Crystal  Symmetry  System  Theory  Result
NbCrP  P31m  -  PBEsol+DMFT  maximum long-time d-shell magnetic moment in the paramagnetic phase 0.506 μ_B; maximum instantaneous local moment of a d shell 2.011 μ_B
CaCo2N2  No. 140  -  PBEsol+DMFT  maximum long-time d-shell magnetic moment in the paramagnetic phase 0.068 μ_B; maximum instantaneous local moment of a d shell 1.498 μ_B; quasiparticle mass enhancement 1/Z 1.345
CoPt3  Pm-3m  Ga substituting for Pt, 16.7% Ga  PBEsol+DMFT  maximum long-time d-shell magnetic moment in the paramagnetic phase 1.542 μ_B; maximum instantaneous local moment of a d shell 1.860 μ_B
Mn2FeCoN4  No. 82  zinc-for-manganese substitution (site 1 of 2), 1 in every 8 substituted  PBEsol+DMFT  maximum long-time d-shell magnetic moment in the paramagnetic phase 1.189 μ_B; maximum instantaneous local moment of a d shell 2.264 μ_B